Calculated properties

formula; case; method; relaxation of the top interlayer spacing (negative if it contracts) [%]
hcp Ru(10-10) with a flat, clean surface; cut with its top layer 0.78 Å above the next, 92 Å² surface cell; DFT-r2SCAN; -12.2